First-principles data

AgHg2BSe4 (I-4) by r²SCAN+rVV10 → energy cost of the most favourable interchange of two atoms of different species 0.01 eV
GaSiO3 (P43212), elements: metals by r2SCAN meta-GGA → energy cost of the most favourable interchange of two atoms of different species 0.06 eV
marcasite-type ruthenium diarsenide by r2SCAN meta-GGA → energy cost of the most favourable interchange of two atoms of different species 5.71 eV
VNi15Al4 (P4/m), elements: metals by r2SCAN meta-GGA → energy cost of the most favourable interchange of two atoms of different species 0.20 eV
Ga4SnSb2Te (I-42m) by r2SCAN meta-GGA → energy cost of the most favourable interchange of two atoms of different species 0.14 eV
KInO2 (R-3m) by r2SCAN meta-GGA → energy cost of the most favourable interchange of two atoms of different species 3.64 eV
LiGaGe-type lithium zinc antimonide by r²SCAN+rVV10 (remark: another defect is cheaper) → energy cost of the most favourable interchange of two atoms of different species 1.29 eV
KGdPdO3 (C2/m), elements: metals by r2SCAN meta-GGA → energy cost of the most favourable interchange of two atoms of different species 1.01 eV
La2URu2 (C2/c) by r2SCAN meta-GGA → energy cost of the most favourable interchange of two atoms of different species 1.06 eV
BaGa2As2 (P21/c) by r2SCAN meta-GGA → energy cost of the most favourable interchange of two atoms of different species 2.51 eV
CsLu2CuSe4 (Cmcm), elements: metals by r2SCAN meta-GGA (remark: another defect is cheaper) → energy cost of the most favourable interchange of two atoms of different species 2.14 eV
Sr2Ni9Zn (Cmmm) by r2SCAN meta-GGA → energy cost of the most favourable interchange of two atoms of different species -0.18 eV
VFeAs2 (P21/m), elements: metals by r2SCAN meta-GGA → energy cost of the most favourable interchange of two atoms of different species 0.23 eV
Fe4Ni (Fmmm) by r2SCAN meta-GGA → energy cost of the most favourable interchange of two atoms of different species -0.34 eV
YZrMn4Ge4 (P4/mmm) by r2SCAN meta-GGA → energy cost of the most favourable interchange of two atoms of different species -0.04 eV
NiGe2 (nickel digermanide) (Cmce) by r2SCAN meta-GGA → energy cost of the most favourable interchange of two atoms of different species 1.67 eV